{"compound": "Mg2GeO4", "space_group": "Fd-3m", "method": "a calculation of effective masses (r2SCAN on HSE06's structure, without spin-orbit coupling)", "absolute VBM offset between spin channels [eV]": 0.00}